Relaxed structures from a DFT study of Ga on As's site near the interface of Al2O3 on As-terminated GaAs(001)

They can include metastable forms and reference structures, such as a clean host or a free molecule. Learned potentials proposed many of the starting structures, and made any amorphous part.

A periodic cell (Al56As55Ga49H4O78), relaxed in r2SCAN:
242
Lattice="11.3358 0 0 0 11.3358 0 -0.0883 -0.3394 31.3893" pbc="T T T"
As 3.642 3.529 0.259
As 1.106 6.53 0.25
As 7.558 7.346 0.293
As 0.866 0.401 0.381
H 0.035 5.481 0.496
As 10.315 10.025 0.557
As 4.853 10.18 0.73
As 6.561 0.611 0.921
Ga 8.594 5.292 1.359
Ga 11.117 2.516 1.574
Ga 2.694 5.275 1.676
Ga 5.382 2.698 1.767
Ga 0.04 8.074 1.802
Ga 5.897 8.21 1.855
Ga 2.754 11.037 1.894
Ga 8.563 10.947 2.079
As 7.107 4.011 2.958
As 4.26 6.754 2.997
As 1.268 3.826 3.082
As 9.842 6.69 3.117
As 4.093 1.203 3.298
As 9.923 1.166 3.293
As 1.443 9.481 3.253
As 7.136 9.555 3.462
Ga 5.647 5.31 4.468
Ga 11.271 5.27 4.532
Ga 8.394 2.596 4.562
Ga 2.908 8.062 4.59
Ga -0.011 10.963 4.63
Ga 2.634 2.616 4.699
Ga 8.552 8.05 4.723
Ga 5.585 11.074 4.664
Ga 4.242 3.944 5.85
As 6.98 1.206 6.047
As 9.854 3.924 6.03
As 1.479 6.598 5.978
As 7.037 6.682 6.014
As 4.218 9.563 6.035
As 1.352 1.039 6.056
As 9.943 9.537 6.056
Ga 11.253 2.451 7.432
Ga 5.656 8.14 7.419
Ga 8.454 11.009 7.442
Ga 8.448 5.314 7.463
Ga 0.051 8.091 7.455
Ga 2.804 10.988 7.462
Ga 5.554 2.65 7.564
Ga 2.795 5.249 7.618
As 4.23 1.072 8.886
As 9.869 1.053 8.892
As 1.332 3.83 8.916
As 7.085 3.916 8.946
As 4.248 6.743 8.891
As 9.905 6.725 8.853
As 1.415 9.531 8.876
As 7.055 9.566 8.855
Ga 2.801 2.445 10.332
Ga 8.477 2.466 10.343
Ga 5.667 5.35 10.332
Ga 11.268 5.306 10.315
Ga 2.807 8.145 10.337
Ga 8.49 8.149 10.281
Ga 11.296 10.928 10.284
Ga 5.666 10.999 10.3
As 1.377 1 11.696
As 4.227 3.928 11.703
As 9.84 3.928 11.749
As 1.383 6.69 11.719
As 7.098 6.743 11.748
As 9.868 9.545 11.734
As 4.242 9.59 11.705
As 7.08 1.051 11.76
Ga 11.255 2.428 13.034
Ga 5.682 2.555 13.112
Ga 11.258 8.07 13.121
Ga 5.687 8.207 13.099
Ga 2.803 5.295 13.171
Ga 2.829 10.983 13.157
Ga 8.489 10.963 13.222
Ga 8.444 5.322 13.265
As 1.361 3.754 14.446
As 4.255 1.176 14.489
As 4.287 6.798 14.509
As 1.377 9.473 14.473
As 9.946 1.075 14.554
As 7.036 9.533 14.631
As 7.027 3.879 14.694
As 9.906 6.718 14.682
Ga 11.228 5.021 15.916
Ga 2.83 8.163 15.934
Ga 0.109 10.961 15.913
Ga 5.658 11.127 15.915
Ga 2.799 2.483 16
Ga 5.482 5.3 16.038
Ga 8.529 2.421 16.091
Ga 8.536 8.215 16.138
As 1.917 6.05 17.023
As 9.576 10.137 17.155
As 3.701 10.189 17.163
As 1.85 0.601 17.4
As 10.121 3.58 17.509
As 3.697 4.33 17.453
As 7.046 6.681 17.511
As 7.035 1.017 17.551
H 5.939 2.105 17.721
H 1.428 6.283 18.438
Al 8.7 5.207 18.595
Al 10.04 9.839 19.423
Al 4.245 10.259 19.512
O 9.741 6.112 19.692
Al 6.4 7.392 19.731
O 10.906 8.327 19.963
O 5.073 8.731 20.026
O 5.311 0.289 20.096
O 8.409 10.133 20.124
O 8.185 4.341 20.157
O 2.24 7.494 20.235
O 2.577 10.311 20.183
Al 7.269 0.127 20.292
O 2.726 1.987 20.265
Al 1.478 0.57 20.415
O 5.478 3.247 20.42
Al 1.195 9.073 20.399
O 0.064 10.653 20.415
O 5.131 6.256 20.452
O 8.256 1.604 20.561
Al 4.442 1.794 20.576
O 0.259 1.963 20.606
O 0.357 4.63 20.622
Al 3.945 7.55 20.711
Al 7.244 3.069 20.816
O 2.844 4.683 20.808
Al 1.549 5.912 20.784
O 7.753 7.744 20.794
Al 1.534 3.267 20.942
Al 9.89 4.758 20.928
Al 9.6 7.42 20.922
Al 4.594 4.697 21.133
Al 9.985 1.662 21.286
Al 7.876 9.239 21.863
O 9.697 3.27 22.069
O 7.207 10.924 22.119
O 9.744 6.056 22.175
O 9.612 8.906 22.15
O 1.069 9.055 22.175
O 1.771 0.62 22.286
O 4.398 1.702 22.346
O 3.768 7.715 22.446
Al 10.94 10.127 22.393
O 10.146 0.407 22.499
O 1.326 6.369 22.505
O 7.01 2.906 22.593
O 4.853 4.534 22.849
O 1.482 3.444 22.889
O 4.151 10.246 22.939
Al 3.405 0.39 23.022
Al 2.074 7.909 23.025
O 6.684 8.525 23.161
Al 4.943 8.811 23.266
Al 5.447 2.608 23.446
Al 8.57 3.064 23.42
Al 1.345 1.8 23.577
Al 1.311 5.06 23.702
Al 7.514 0.229 23.752
Al 9.539 5.938 23.901
O 8.638 1.552 24.236
O 11.211 10.338 24.195
O 6.014 0.943 24.366
O 8.492 4.514 24.364
Al 10.049 0.414 24.542
O 2.745 1.131 24.498
O 8.753 7.398 24.451
O -0.034 1.806 24.617
Al 4.604 5.064 24.583
O 11.103 5.374 24.649
O 2.764 5.615 24.58
O 8.659 10.417 24.557
O 2.065 8.488 24.678
Al 6.745 7.669 24.814
O 4.943 3.324 24.945
O 4.931 8.244 24.937
O 6.287 5.937 25.014
Al 9.12 8.892 25.337
Al 0.784 9.525 25.406
Al 7.5 4.897 25.834
Al 3.494 9.007 25.81
Al 5.617 0.373 26.002
O 4.256 10.6 25.95
Al 2.861 0.553 26.189
O 7.571 8.529 26.256
O 10.73 8.75 26.29
Al -0.018 1.988 26.403
Al 2.739 6.041 26.373
O 1.915 10.356 26.402
O 10.301 0.513 26.503
O 4.156 5.049 26.481
Al 10.826 5.134 26.488
O 8.99 5.637 26.593
Al 4.729 3.393 26.722
O 4.463 1.523 26.838
O 1.715 1.885 26.813
O 6.998 0.067 26.931
O 10.611 3.476 26.96
O 6.554 3.836 26.953
O 1.147 5.617 26.956
O 3.175 7.688 26.967
Al 7.704 8.413 27.982
Al 11.113 8.684 28.11
Al 10.327 0.312 28.275
O 3.757 3.164 28.418
Al 8.834 5.677 28.373
O 7.413 6.746 28.473
Al 6.945 0.145 28.648
Al 1.736 2.374 28.56
O 10.554 5.533 28.635
O 9.4 8.604 28.615
Al 4.447 1.408 28.75
O 11.209 1.772 28.702
Al 6.817 3.582 28.729
O 1.046 7.628 28.677
O 0.194 10.341 28.663
Al 2.966 7.716 28.761
O 8.485 4.041 28.851
Al 1.051 5.747 28.898
O 5.143 -0.228 28.988
O 6.24 1.941 28.987
Al 10.54 3.539 29.042
O 8.803 0.008 29.12
O 2.662 0.897 29.062
O 1.06 3.903 29.134
O 2.915 5.905 29.074
O 7.097 9.54 29.219
O 4.843 7.798 29.29
O 5.669 4.87 29.393
O 2.947 9.438 29.37
Al 3.911 4.5 29.632
Al 1.751 10.752 29.552
Al 6.11 6.582 29.736
Al 4.764 9.557 29.733
Al 8.787 9.717 29.967
H 6.853 0.453 30.855
As 9.507 3.131 31.382

A periodic cell (Al56As55Ga49H4O78, charge +1, net moment 1 μB), relaxed in r2SCAN:
242
Lattice="11.3358 0 0 0 11.3358 0 -0.0883 -0.3394 31.3893" pbc="T T T"
As 9.583 3.451 0.03
As 3.622 3.523 0.254
As 1.112 6.539 0.269
As 7.509 7.286 0.321
As 0.851 0.384 0.376
H 0.041 5.484 0.494
As 10.298 10.009 0.557
As 4.836 10.142 0.731
As 6.547 0.577 0.931
Ga 8.598 5.289 1.365
Ga 11.117 2.494 1.594
Ga 2.658 5.232 1.678
Ga 5.329 2.65 1.751
Ga 0.023 8.063 1.817
Ga 5.89 8.192 1.875
Ga 2.732 11.007 1.884
Ga 8.557 10.927 2.088
As 7.092 3.904 2.988
As 1.249 3.823 3.112
As 4.185 6.729 3.059
As 9.825 6.672 3.132
As 9.927 1.143 3.297
As 4.078 1.159 3.287
As 1.429 9.47 3.257
As 7.121 9.538 3.474
Ga 5.911 5.546 4.279
Ga 8.437 2.547 4.617
Ga 2.643 2.57 4.649
Ga 11.263 5.282 4.559
Ga 11.318 10.946 4.642
Ga 8.539 8.041 4.729
Ga 2.856 8.088 4.656
Ga 5.582 11.061 4.674
As 7.055 1.117 6.05
As 9.865 3.924 6.048
As 1.388 6.679 6.011
As 1.346 1.04 6.065
As 7.019 6.68 6.11
As 9.924 9.527 6.07
As 4.204 9.581 6.054
Ga 4.008 3.743 6.216
Ga 11.276 2.47 7.46
Ga 5.735 2.582 7.51
Ga 8.485 5.29 7.516
Ga 0.022 8.135 7.478
Ga 5.613 8.187 7.479
Ga 2.799 11.008 7.487
Ga 8.489 10.989 7.461
Ga 2.784 5.413 7.577
As 4.247 1.121 8.855
As 9.883 1.066 8.9
As 1.372 3.887 8.886
As 4.23 6.799 8.942
As 9.902 6.752 8.874
As 1.406 9.559 8.894
As 7.067 9.58 8.873
As 7.1 3.92 8.973
Ga 2.817 2.492 10.314
Ga 11.287 5.328 10.315
Ga 5.656 5.364 10.336
Ga 8.486 8.16 10.309
Ga 5.675 11.035 10.298
Ga 11.302 10.956 10.304
Ga 8.501 2.481 10.364
Ga 2.805 8.197 10.373
As 1.397 1.038 11.682
As 4.231 3.95 11.709
As 1.386 6.716 11.725
As 4.247 9.642 11.713
As 9.871 9.565 11.739
As 7.089 1.072 11.764
As 9.862 3.951 11.75
As 7.092 6.753 11.752
Ga 11.273 2.451 13.035
Ga 5.69 2.577 13.116
Ga 11.26 8.092 13.129
Ga 5.689 8.235 13.097
Ga 2.807 5.32 13.177
Ga 2.835 11.027 13.165
Ga 8.494 10.98 13.228
Ga 8.452 5.342 13.267
As 1.371 3.776 14.447
As 9.957 1.095 14.544
As 4.263 1.206 14.495
As 4.291 6.825 14.502
As 1.384 9.501 14.462
As 7.04 9.551 14.629
As 7.037 3.897 14.69
As 9.912 6.737 14.681
Ga 11.234 5.039 15.914
Ga 2.833 8.19 15.928
Ga 0.115 10.98 15.909
Ga 5.664 11.148 15.912
Ga 2.805 2.509 16.008
Ga 5.492 5.325 16.029
Ga 8.538 2.435 16.085
Ga 8.54 8.231 16.139
As 1.92 6.077 17.01
As 9.58 10.156 17.146
As 3.708 10.209 17.154
As 1.854 0.619 17.395
As 3.706 4.362 17.446
As 7.042 1.036 17.543
As 10.135 3.588 17.5
As 7.054 6.693 17.501
H 5.947 2.126 17.708
H 1.43 6.313 18.423
Al 8.703 5.209 18.582
Al 10.04 9.843 19.414
Al 4.248 10.259 19.504
O 9.743 6.113 19.678
Al 6.401 7.394 19.723
O 10.906 8.33 19.95
O 5.073 8.73 20.016
O 5.316 0.287 20.089
O 8.188 4.337 20.141
O 8.409 10.132 20.115
O 2.242 7.494 20.225
O 2.578 10.311 20.169
Al 7.27 0.125 20.293
O 2.73 1.986 20.253
Al 1.481 0.57 20.403
O 5.479 3.246 20.413
O 5.135 6.254 20.445
Al 1.196 9.073 20.387
O 0.065 10.654 20.407
O 8.256 1.601 20.557
Al 4.444 1.793 20.569
O 0.261 1.962 20.597
O 0.359 4.63 20.608
Al 3.947 7.548 20.701
Al 7.245 3.069 20.806
O 2.846 4.684 20.796
Al 1.55 5.912 20.771
O 7.753 7.742 20.787
Al 1.537 3.267 20.925
Al 9.892 4.756 20.912
Al 9.601 7.42 20.907
Al 4.596 4.696 21.125
Al 9.987 1.661 21.277
Al 7.878 9.234 21.858
O 9.697 3.27 22.059
O 9.614 8.903 22.143
O 7.207 10.916 22.116
O 9.744 6.055 22.159
O 1.071 9.055 22.163
O 1.775 0.613 22.273
O 4.398 1.696 22.339
O 3.771 7.71 22.437
Al 10.942 10.125 22.379
O 10.146 0.405 22.491
O 1.329 6.368 22.493
O 7.01 2.908 22.584
O 4.85 4.528 22.844
O 1.487 3.439 22.871
O 4.15 10.238 22.945
Al 3.406 0.384 23.014
Al 2.076 7.91 23.011
O 6.687 8.518 23.16
Al 4.945 8.802 23.26
Al 5.446 2.608 23.435
Al 8.57 3.06 23.408
Al 1.347 1.795 23.556
Al 7.512 0.223 23.746
Al 1.316 5.053 23.678
Al 9.536 5.934 23.879
O 8.636 1.548 24.227
O 11.214 10.337 24.183
O 6.011 0.936 24.36
O 8.498 4.509 24.361
Al 10.049 0.41 24.518
O 2.739 1.124 24.491
O 8.753 7.386 24.45
O -0.034 1.808 24.595
Al 4.602 5.056 24.577
O 11.103 5.361 24.625
O 2.759 5.602 24.575
O 8.659 10.412 24.554
O 2.064 8.48 24.669
Al 6.744 7.658 24.811
O 4.945 3.318 24.939
O 4.931 8.23 24.932
O 6.287 5.926 25.017
Al 9.118 8.885 25.33
Al 0.783 9.519 25.393
Al 7.504 4.887 25.828
Al 3.493 8.991 25.798
O 4.247 10.587 25.946
Al 5.609 0.358 25.989
Al 2.852 0.539 26.177
O 7.573 8.512 26.259
O 10.729 8.746 26.281
Al -0.015 1.988 26.37
Al 10.824 5.113 26.441
Al 2.726 6.028 26.361
O 1.904 10.347 26.404
O 10.305 0.522 26.495
O 4.143 5.035 26.482
O 9.002 5.619 26.603
Al 4.726 3.381 26.713
O 4.458 1.509 26.831
O 1.705 1.868 26.816
O 6.985 0.046 26.924
O 10.624 3.469 26.96
O 6.555 3.827 26.95
O 1.126 5.614 26.952
O 3.165 7.674 26.961
Al 7.71 8.397 27.984
Al 11.116 8.682 28.094
Al 10.329 0.321 28.262
O 3.755 3.145 28.417
Al 8.841 5.652 28.38
O 7.428 6.731 28.496
Al 6.939 0.135 28.638
Al 1.72 2.357 28.561
O 9.407 8.6 28.612
Al 4.441 1.39 28.734
O 11.199 1.773 28.736
Al 6.816 3.562 28.72
O 10.547 5.507 28.7
O 1.037 7.617 28.677
O 0.185 10.339 28.661
Al 2.955 7.703 28.752
O 8.488 4.012 28.859
Al 1.041 5.734 28.883
O 5.14 -0.244 28.997
O 6.236 1.923 28.985
Al 10.54 3.54 29.044
O 8.802 0.019 29.107
O 2.657 0.886 29.068
O 1.065 3.895 29.143
O 2.904 5.895 29.074
O 7.11 9.529 29.226
O 4.843 7.782 29.283
O 5.662 4.849 29.387
O 2.941 9.423 29.372
Al 1.746 10.739 29.539
Al 3.903 4.487 29.613
Al 6.101 6.558 29.727
Al 4.758 9.538 29.726
Al 8.807 9.736 29.937
H 6.834 0.418 30.866

A periodic cell (Al56As55Ga49H4O78, charge +3, net moment 1 μB), relaxed in r2SCAN:
242
Lattice="11.3358 0 0 0 11.3358 0 -0.0883 -0.3394 31.3893" pbc="T T T"
As 10.085 3.966 0.168
As 3.608 3.543 0.273
As 1.145 6.552 0.278
As 7.53 7.379 0.319
As 0.86 0.409 0.387
H 0.024 5.369 0.402
As 10.308 10.034 0.568
As 4.828 10.205 0.743
As 6.537 0.62 0.943
Ga 8.52 5.433 1.511
Ga 11.238 2.462 1.684
Ga 2.715 5.289 1.703
Ga 5.35 2.711 1.758
Ga 0.037 8.078 1.804
Ga 5.869 8.235 1.871
Ga 2.742 11.059 1.917
Ga 8.546 10.94 2.077
As 7.086 4.001 2.969
As 4.249 6.774 3.023
As 1.328 3.863 3.184
As 9.854 6.736 3.176
As 4.112 1.224 3.339
As 9.894 1.175 3.294
As 1.439 9.489 3.258
As 7.124 9.562 3.47
Ga 5.672 5.357 4.473
Ga 8.393 2.616 4.575
Ga 11.249 5.282 4.574
Ga 2.894 8.079 4.604
Ga 11.314 10.963 4.615
Ga 8.542 8.09 4.749
Ga 5.582 11.059 4.677
Ga 2.608 2.529 4.773
Ga 4.298 3.958 5.866
As 7.003 1.176 6.03
As 9.837 3.929 6.046
As 1.431 6.645 5.976
As 7.04 6.704 6.025
As 4.204 9.567 6.043
As 1.31 1.01 6.105
As 9.938 9.563 6.065
Ga 5.636 8.142 7.42
Ga 11.216 2.453 7.454
Ga 8.429 5.317 7.468
Ga 0.016 8.105 7.472
Ga 2.783 10.955 7.481
Ga 8.454 10.995 7.457
Ga 5.603 2.506 7.576
Ga 2.691 5.293 7.596
As 7.039 9.559 8.848
As 9.845 1.048 8.898
As 4.192 1.05 8.895
As 1.31 3.826 8.909
As 7.042 3.915 8.919
As 4.224 6.718 8.853
As 9.882 6.721 8.855
As 1.39 9.521 8.889
Ga 2.783 2.456 10.332
Ga 8.443 2.45 10.328
Ga 5.626 5.338 10.318
Ga 11.243 5.299 10.316
Ga 2.782 8.121 10.327
Ga 8.464 8.14 10.276
Ga 11.277 10.927 10.287
Ga 5.658 10.981 10.296
As 1.362 0.997 11.681
As 7.052 1.046 11.749
As 4.204 3.928 11.697
As 9.81 3.904 11.733
As 1.362 6.678 11.711
As 7.071 6.729 11.721
As 9.846 9.537 11.715
As 4.236 9.566 11.683
Ga 11.244 2.414 13.028
Ga 5.66 2.553 13.097
Ga 11.234 8.071 13.099
Ga 5.669 8.181 13.088
Ga 2.831 10.981 13.118
Ga 2.782 5.293 13.164
Ga 8.407 5.298 13.229
Ga 8.469 10.946 13.19
As 1.33 3.761 14.427
As 1.383 9.468 14.42
As 9.89 1.067 14.54
As 4.226 1.182 14.461
As 4.264 6.796 14.497
As 9.879 6.693 14.628
As 7 9.557 14.611
As 6.997 3.878 14.674
Ga 0.176 11.049 15.806
Ga 11.201 5.021 15.903
Ga 2.816 8.171 15.922
Ga 5.613 11.147 15.899
Ga 2.773 2.496 15.973
Ga 5.446 5.29 16.024
Ga 8.415 8.113 16.04
Ga 8.505 2.448 16.069
As 1.884 6.066 16.997
As 9.948 9.709 17.081
As 3.685 10.195 17.153
As 1.842 0.616 17.38
As 3.654 4.34 17.435
As 7.066 0.981 17.497
As 10.114 3.566 17.488
As 7.015 6.65 17.504
H 6.045 2.092 17.752
H 1.4 6.314 18.409
Al 8.7 5.196 18.582
Al 10.051 9.856 19.46
Al 4.252 10.264 19.509
O 9.739 6.116 19.663
Al 6.392 7.402 19.725
O 10.912 8.334 19.944
O 5.07 8.732 20.009
O 8.418 10.163 20.036
O 5.335 0.293 20.078
O 8.19 4.338 20.138
O 2.733 1.979 20.249
O 2.243 7.496 20.219
O 2.582 10.322 20.168
Al 7.273 0.118 20.318
Al 1.489 0.574 20.435
O 5.481 3.248 20.404
O 5.136 6.257 20.446
Al 1.208 9.074 20.392
O 0.075 10.663 20.394
O 8.251 1.602 20.547
Al 4.449 1.794 20.573
O 0.266 1.963 20.602
O 0.36 4.634 20.601
Al 3.946 7.55 20.706
Al 7.247 3.073 20.808
O 2.849 4.685 20.793
Al 1.554 5.914 20.775
O 7.754 7.764 20.773
Al 1.541 3.271 20.926
Al 9.895 4.76 20.91
Al 9.602 7.421 20.895
Al 4.598 4.696 21.128
Al 9.989 1.666 21.281
Al 7.868 9.204 21.901
O 9.697 3.274 22.055
O 9.741 6.066 22.148
O 9.614 8.914 22.118
O 7.231 10.896 22.111
O 1.072 9.059 22.165
O 1.784 0.613 22.287
O 4.406 1.7 22.34
O 3.769 7.713 22.44
Al 10.945 10.125 22.4
O 10.152 0.403 22.488
O 1.328 6.373 22.493
O 7.016 2.907 22.582
O 4.853 4.521 22.844
O 1.492 3.444 22.871
O 4.168 10.244 22.926
Al 3.421 0.387 23.026
Al 2.076 7.912 23.021
O 6.684 8.505 23.171
Al 4.94 8.803 23.27
Al 5.455 2.614 23.436
Al 8.574 3.065 23.409
Al 1.36 1.804 23.563
Al 7.521 0.224 23.747
Al 1.324 5.059 23.68
Al 9.539 5.944 23.872
O 8.645 1.55 24.224
O 11.214 10.336 24.196
O 6.018 0.934 24.352
O 8.501 4.518 24.354
Al 10.053 0.414 24.529
O 2.754 1.137 24.497
O 8.766 7.397 24.452
O -0.025 1.808 24.598
Al 4.612 5.059 24.577
O 11.106 5.372 24.62
O 2.772 5.613 24.569
O 8.663 10.411 24.555
O 2.07 8.487 24.677
Al 6.739 7.665 24.831
O 4.986 3.328 24.949
O 4.932 8.242 24.944
O 6.289 5.934 25.018
Al 9.125 8.889 25.345
Al 0.79 9.522 25.406
Al 7.506 4.893 25.82
Al 3.496 9.007 25.814
O 4.258 10.603 25.948
Al 5.624 0.37 25.99
Al 2.866 0.546 26.181
O 7.581 8.511 26.272
O 10.736 8.753 26.297
Al -0.001 1.989 26.369
Al 10.831 5.14 26.433
Al 2.744 6.047 26.353
O 1.918 10.351 26.41
O 10.31 0.532 26.506
O 4.149 5.038 26.483
O 8.997 5.608 26.608
Al 4.746 3.393 26.719
O 4.476 1.524 26.839
O 1.714 1.87 26.825
O 7.004 0.064 26.923
O 1.14 5.636 26.936
O 10.643 3.483 26.95
O 6.577 3.846 26.971
O 3.18 7.686 26.973
Al 7.722 8.396 27.997
Al 11.125 8.694 28.108
Al 10.331 0.333 28.275
O 3.766 3.154 28.431
Al 8.844 5.641 28.384
O 7.442 6.727 28.512
Al 6.953 0.136 28.636
Al 1.762 2.378 28.559
O 9.416 8.613 28.627
Al 4.461 1.4 28.739
O 11.188 1.796 28.748
Al 6.839 3.569 28.731
O 10.562 5.518 28.659
O 1.048 7.627 28.688
O 0.195 10.356 28.675
Al 2.971 7.714 28.765
Al 10.575 3.56 28.931
O 8.532 3.986 28.913
Al 1.063 5.75 28.854
O 5.154 -0.234 28.993
O 6.258 1.933 29.003
O 8.807 0.036 29.135
O 2.673 0.9 29.079
O 1.082 3.913 29.108
O 2.918 5.905 29.082
O 7.117 9.538 29.229
O 4.853 7.797 29.308
O 5.686 4.855 29.416
O 2.949 9.437 29.382
Al 1.76 10.756 29.537
Al 3.918 4.499 29.628
Al 6.113 6.572 29.745
Al 4.763 9.557 29.735
Al 8.808 9.737 29.953
H 6.804 0.473 30.875

A periodic cell (Al56As55Ga49H4O78, charge +4), relaxed in r2SCAN:
242
Lattice="11.3358 0 0 0 11.3358 0 -0.0883 -0.3394 31.3893" pbc="T T T"
As 10.155 4.057 0.209
As 3.602 3.548 0.287
As 1.155 6.554 0.317
As 7.519 7.385 0.326
As 0.86 0.415 0.39
H 11.332 5.297 0.427
As 10.307 10.041 0.571
As 4.822 10.218 0.75
As 6.534 0.628 0.95
Ga 8.509 5.466 1.535
Ga 11.258 2.46 1.692
Ga 2.728 5.284 1.731
Ga 5.347 2.716 1.764
Ga 0.036 8.097 1.817
Ga 5.864 8.247 1.876
Ga 2.743 11.082 1.927
Ga 8.544 10.946 2.078
As 7.092 3.999 2.978
As 4.249 6.781 3.042
As 1.325 3.869 3.208
As 9.852 6.751 3.193
As 9.895 1.184 3.294
As 1.449 9.503 3.266
As 4.116 1.249 3.367
As 7.122 9.571 3.473
Ga 5.696 5.371 4.478
Ga 8.4 2.617 4.585
Ga 11.239 5.288 4.585
Ga 2.896 8.089 4.615
Ga 11.313 10.969 4.614
Ga 5.588 11.068 4.684
Ga 2.588 2.544 4.81
Ga 8.542 8.11 4.758
Ga 4.356 3.907 5.854
As 7.028 1.161 6.036
As 1.411 6.671 5.971
As 7.048 6.713 6.031
As 4.206 9.576 6.047
As 1.302 1.007 6.118
As 9.835 3.933 6.055
As 9.941 9.576 6.072
Ga 5.638 8.149 7.419
Ga 11.207 2.453 7.46
Ga 8.433 5.323 7.478
Ga 0.014 8.118 7.477
Ga 2.787 10.957 7.491
Ga 8.463 10.993 7.464
Ga 5.631 2.499 7.556
Ga 2.635 5.336 7.598
As 4.233 6.706 8.837
As 7.042 9.56 8.847
As 9.847 1.046 8.904
As 4.207 1.062 8.882
As 1.313 3.819 8.906
As 7.045 3.912 8.913
As 9.885 6.729 8.857
As 1.394 9.525 8.892
Ga 8.446 2.446 10.332
Ga 2.799 2.459 10.327
Ga 5.628 5.327 10.314
Ga 11.246 5.3 10.316
Ga 2.791 8.116 10.32
Ga 8.466 8.14 10.277
Ga 11.283 10.929 10.293
Ga 5.663 10.982 10.293
As 1.369 1.007 11.669
As 7.044 1.056 11.744
As 4.202 3.934 11.694
As 9.802 3.907 11.73
As 1.366 6.681 11.704
As 7.064 6.732 11.708
As 9.845 9.541 11.709
As 4.239 9.575 11.675
Ga 11.25 2.414 13.03
Ga 5.658 2.562 13.103
Ga 11.235 8.073 13.096
Ga 5.673 8.182 13.087
Ga 2.833 10.989 13.111
Ga 2.783 5.303 13.167
Ga 8.4 5.308 13.225
Ga 8.47 10.944 13.189
As 1.332 3.769 14.418
As 1.385 9.474 14.403
As 9.881 1.072 14.526
As 4.22 1.191 14.453
As 4.262 6.806 14.49
As 9.875 6.7 14.617
As 6.996 9.568 14.601
As 6.993 3.892 14.668
Ga 0.167 11.028 15.82
Ga 11.196 5.032 15.898
Ga 2.812 8.186 15.916
Ga 5.612 11.156 15.894
Ga 2.769 2.503 15.973
Ga 5.447 5.307 16.025
Ga 8.503 2.453 16.06
Ga 8.44 8.141 16.066
As 1.877 6.082 16.981
As 9.93 9.743 17.078
As 3.684 10.206 17.145
As 1.838 0.623 17.373
As 3.648 4.355 17.428
As 7.075 0.983 17.476
As 10.116 3.569 17.473
As 7.02 6.661 17.495
H 6.053 2.093 17.747
H 1.392 6.343 18.388
Al 8.699 5.196 18.576
Al 10.041 9.859 19.45
Al 4.252 10.262 19.506
O 9.74 6.111 19.656
Al 6.389 7.399 19.725
O 10.902 8.335 19.94
O 5.066 8.727 20.001
O 8.41 10.153 20.048
O 5.34 0.289 20.075
O 8.193 4.328 20.123
O 2.734 1.972 20.243
O 2.238 7.49 20.209
O 2.578 10.319 20.158
Al 7.269 0.107 20.344
Al 1.487 0.568 20.437
O 5.48 3.245 20.4
O 5.134 6.253 20.439
Al 1.201 9.071 20.382
O 0.071 10.661 20.388
O 8.245 1.593 20.545
Al 4.45 1.79 20.572
O 0.265 1.957 20.598
O 0.36 4.629 20.592
Al 3.941 7.545 20.699
Al 7.246 3.068 20.803
O 2.848 4.681 20.786
Al 1.552 5.909 20.771
O 7.751 7.754 20.773
Al 1.541 3.266 20.917
Al 9.895 4.754 20.903
Al 9.6 7.417 20.888
Al 4.597 4.693 21.125
Al 9.988 1.658 21.277
Al 7.868 9.194 21.902
O 9.694 3.268 22.048
O 9.737 6.059 22.139
O 9.612 8.903 22.124
O 7.226 10.886 22.123
O 1.071 9.057 22.158
O 1.787 0.606 22.284
O 4.407 1.694 22.338
O 3.767 7.709 22.434
Al 10.941 10.115 22.396
O 10.15 0.396 22.486
O 1.328 6.371 22.487
O 7.015 2.905 22.579
O 4.851 4.516 22.842
O 1.494 3.438 22.861
O 4.167 10.237 22.933
Al 3.423 0.382 23.025
Al 2.074 7.911 23.014
O 6.683 8.495 23.173
Al 4.939 8.793 23.269
Al 5.455 2.612 23.434
Al 8.574 3.06 23.405
Al 1.361 1.799 23.555
Al 1.327 5.053 23.665
Al 7.519 0.218 23.756
Al 9.536 5.939 23.859
O 8.644 1.546 24.223
O 11.213 10.329 24.194
O 6.015 0.932 24.355
O 8.504 4.512 24.355
Al 10.052 0.408 24.519
O 2.752 1.134 24.497
O 8.767 7.387 24.457
O -0.025 1.804 24.589
Al 4.613 5.055 24.572
O 11.106 5.363 24.604
O 2.771 5.605 24.562
O 8.664 10.406 24.561
O 2.069 8.479 24.675
Al 6.737 7.659 24.832
O 4.992 3.327 24.95
O 4.929 8.234 24.945
O 6.287 5.928 25.022
Al 9.125 8.882 25.345
Al 0.789 9.516 25.403
Al 7.508 4.887 25.818
Al 3.496 9.001 25.811
Al 5.621 0.366 25.989
O 4.255 10.598 25.953
Al 2.863 0.538 26.178
Al 2.737 6.046 26.337
O 7.582 8.502 26.276
O 10.738 8.748 26.3
Al 0.003 1.985 26.354
Al 10.829 5.13 26.404
O 1.914 10.343 26.414
O 10.312 0.535 26.509
O 4.137 5.033 26.488
O 9.004 5.593 26.616
Al 4.746 3.391 26.717
O 4.474 1.523 26.841
O 1.71 1.859 26.831
O 7.001 0.059 26.923
O 1.13 5.639 26.93
O 10.655 3.481 26.95
O 6.579 3.847 26.978
O 3.173 7.679 26.975
Al 7.725 8.387 28
Al 11.126 8.693 28.107
Al 10.331 0.338 28.276
O 3.763 3.149 28.44
Al 8.849 5.628 28.391
O 7.449 6.718 28.523
Al 6.952 0.13 28.634
Al 1.764 2.374 28.56
O 9.419 8.609 28.632
Al 4.462 1.394 28.735
Al 6.841 3.562 28.733
O 10.561 5.509 28.693
O 1.044 7.62 28.701
O 0.192 10.356 28.682
O 11.181 1.799 28.773
Al 1.059 5.744 28.833
Al 2.969 7.71 28.765
Al 10.581 3.561 28.914
O 8.54 3.969 28.93
O 5.155 -0.239 28.998
O 6.257 1.928 29.009
O 8.807 0.037 29.14
O 2.674 0.899 29.09
O 1.086 3.912 29.109
O 2.907 5.905 29.108
O 7.12 9.532 29.234
O 4.853 7.793 29.313
O 5.686 4.848 29.426
O 2.947 9.431 29.39
Al 1.761 10.753 29.53
Al 3.915 4.495 29.63
Al 6.112 6.566 29.744
Al 4.761 9.553 29.736
Al 8.812 9.738 29.946
H 6.786 0.491 30.881
